{"formula": "regular Si–O bond near the SiO₂/GaN(11̄00) interface", "case": "1.3 Å into the amorphous SiO2 from interface 1, total charge 0, reaction: among the atoms of Si-O + a free H atom, a step that forms O-H", "xc": "r2SCAN+rVV10", "remark": "one path at one site in one model; a more direct path may be much lower; not checked against measurements", "ETS relative to the isolated neutral site and a free H atom [eV]": 0.82}
{"formula": "V_O near the interfaces of SiO₂ on polar-terminated Al₀.₂₅Ga₀.₇₅N", "case": "5.9 Å into the amorphous SiO2 from interface 1, the metal face, (0001), of Al0.25Ga0.75N against SiO2, total charge 0, reaction: among the atoms of Si-Si + a free H atom, a step that forms Si-H", "xc": "r2SCAN", "remark": "one path at one site in one model; a more direct path may be much lower; a doubtful saddle; no saddle lies above both ends; not checked against measurements", "ETS relative to the isolated neutral site and a free H atom [eV]": -0.05}